DFT results

Task: estimate the PBEsol result for the (110) tetragonal CrCo$_5$Ga$_4$ surface in P4/mmm (film 4.0 angstroms in thickness).
Answer: electronic DOS in a window of about ±0.2 eV centered on the Fermi energy 1.064 states/eV per atom, spin polarization P close to the Fermi level -47.89 % and maximum site-projected spin moment 1.239 μ_B

Task: estimate the HSEsol result for Pd2Ni2Zn3 in R-3m.
Answer: electronic DOS in a window of about ±0.2 eV centered on the Fermi energy 0.323 states/eV per atom